Simulation summary

clean α-Al2O3(0001), surface Al atom (bonded to 3 O, and to F of the adsorbate; 0.3 Å above the adsorbate-free surface's top heavy atom) beside intact adsorbed SiF4, θ = 0.73 nm⁻² | HSE06 ΔSCF on r²SCAN+rVV10 geometries (remark: its lab check passed, but had no case like this; partly dissociated, with a bond stretched by over 18%; a bond of the surface opens) | core-level Al 2p3/2 binding-energy shift (relative to the substrate's own line): 0.39 eV